First-principles data

[LAK on r2SCAN geometries] amorphous InGaZnO4 with a low mass density of 5.53 g cm⁻³, O atom (bonded to 1 In and 2 Ga; 3.80 Å from the defect) at interstitial H (charge -1; as H on metal; nearest metals Zn at 1.8 Å, In at 1.9 Å, Ga at 2.6 Å, Zn at 2.7 Å and Ga at 3.4 Å) (remark: such values missed their lab check; a learned potential made the glass; usually not the lowest form at this charge): electric quadrupole coupling constant C_Q of the O-17 nucleus = 4.46 MHz
[LAK on r2SCAN geometries] a-In–Ga–Zn–O with cation ratio In:Ga:Zn = 1:1:2, O atom (bonded to 1 Ga and 3 Zn at 1.87 to 2.09 Å), no defects, quench #5 (remark: such values missed their lab check; a learned potential made the glass): electric quadrupole coupling constant C_Q of the O-17 nucleus = 2.40 MHz
[HSE06 on r2SCAN geometries] non-crystalline In2O3, O atom (bonded to 4 In; 3.91 Å from the defect) at an O vacancy (charge 0; the missing O was bonded to 3 In; nearest metals In at 1.8 Å, In at 1.8 Å, In at 2.5 Å, In at 3.4 Å and In at 3.7 Å) (remark: such values missed their lab check; a learned potential made the glass): electric quadrupole coupling constant C_Q of the O-17 nucleus = -1.95 MHz
[LAK on r2SCAN geometries] amorphous In-Ga-Zn oxide (In:Ga:Zn = 1:3:2), O atom (bonded to 3 In and 1 Zn at 1.92 to 2.25 Å), defect-free, quenched sample 5 (remark: such values missed their lab check; a learned potential made the glass): electric quadrupole coupling constant C_Q of the O-17 nucleus = 1.12 MHz